Calculated properties

When V7Sn (Im-3m) is calculated with r²SCAN, the volume is 14.4 Å³/atom. When BiSnCl5 (P-1) is calculated with r²SCAN+rVV10, the volume is 25.7 Å³/atom. We ran r²SCAN+rVV10 on TaSe3 (P2_1/m) (spin polarisation off) and found that its volume is 21.9 Å³/atom. We ran r²SCAN+U on Cu2FeF6 (P-1) and found that its volume is 11.7 Å³/atom. We ran r²SCAN on RuO3 (R-3c) and found that its volume is 10.9 Å³/atom. When Zr2FeZn (Fm-3m) is calculated with GGA-PBEsol, the volume is 16.7 Å³/atom. We ran r²SCAN on ScIrZnGa (Pmn2_1) and found that its volume is 15.2 Å³/atom. When Sc3InSe4 (C2/m) (no spin) is calculated with r²SCAN+rVV10, the volume is 23.1 Å³/atom.